Calculated properties

| formula | system | theory | remark | core-level Ta 4f7/2 binding energy (from the Fermi level, calibrated to one measured line) [eV] |
|---|---|---|---|---|
| distorted cubic TaN(100) without adsorbates | surface Ta atom (bonded to 5 N, and to O of the adsorbate; 0.6 Å below the adsorbate-free surface's top heavy atom; one of 2 alike) beside intact adsorbed acetic acid, coverage 0.65 per nm² | PBEsol ΔSCF on r2SCAN+rVV10 geometries | its lab check passed, but had no case like this; the thin slab distorts; the surface is metastable, as it has a lower form; the slab is probably too thin, so it may be 0.4 eV off; its calibration, in a metal, may not carry over; at best metastable, as a reacted form is lower | 23.77 |